DFT results

## In4Cu4BiSb3 (space group P-43m)
MACE-MPA-0 (machine-learned potential) results
isotropic aggregate VP: 3.096 km/s
polycrystalline transverse sound velocity: 1.161 km/s
elastic-constant Debye temperature TD: 136.5 K

## ordered In₀.₄Ga₀.₄Al₀.₂As₀.₄Sb₀.₆ (space group Cm, no. 8)
DFT-PBEsol results
isotropic aggregate VP: 4.128 km/s
polycrystalline transverse sound velocity: 2.315 km/s
elastic-constant Debye temperature TD: 251.7 K

## Bi₃Sr₆I₂Br (space group C2/m, no. 12)
HISS results
isotropic aggregate VP: 2.770 km/s
polycrystalline transverse sound velocity: 1.577 km/s
elastic-constant Debye temperature TD: 152.2 K

## ordered Mg₀.₅Zn₀.₅Pt₃ (space group Fm-3m, no. 225)
SG4 results
isotropic aggregate VP: 4.492 km/s
polycrystalline transverse sound velocity: 2.296 km/s
elastic-constant Debye temperature TD: 312.7 K